Simulation summary

Task: estimate the rev-vdW-DF2 result for the reaction Ir(hfac)(CO)2* → Ir(CO)2* + hfac* on Ir(111) precovered with 5.6 CO per nm² (1.61 nm² cell, hfac: hexafluoroacetylacetonate) (remark: DFT didn't follow the whole path).
Answer: Ir-O distance in the transition state (breaking bond) 2.87 Å, magnitude of the transition state's imaginary frequency (rigid slab) 34 cm-1, net Bader charge on the adsorbate in the transition state -0.78 e and zero-point correction to the forward barrier -0.03 eV